Computed values

Formula	Space group	Case	Theory	Remark	Result
quartz (silica)	#154	carbon–hydrogen defect pair (C_{Si}–H_{i}), charge -1, atom: O with 1 Si at 1.55 Å, 1.7 Å from the defect	r2SCAN ΔSCF	such values missed their lab check	O 1s XPS chemical shift relative to the defect-free host -4.59 eV; initial-state O 1s binding-energy shift with respect to the pristine crystal -3.98 eV; core-hole screening component of the oxygen 1s XPS chemical shift vs. the defect-free crystal -0.61 eV
gas-phase DEA reaction TaCl2(OH) + e⁻ → TaCl(OH) + Cl⁻	-	-	B2GP-PLYP-D3(BJ)//ωB97X-D3(BJ)	not checked against measurements; a ground state's spin is unsure	thermochemical threshold at 0 K 1.44 eV
the gas-phase reaction SiCl(CH3)3 + HOSiH2OSiH2OH → Si(CH3)3(OSiH2OSiH2OH) + HCl	-	second reactant: a molecular model of a pair of neighbouring silanols; surface modeled: silica	CCSD(T)//ωB97X-D3(BJ)	not checked against measurements	ΔH of reaction at 298 K -18.6 kJ/mol
gas-phase dissociative electron attachment e⁻ + CrO2H(OiPr) → CrO2H + OiPr⁻	-	-	r2SCAN-D4//ωB97X-D3(BJ)	not checked against measurements; the double hybrid and the other functionals disagree	thermochemical threshold at 0 K 2.27 eV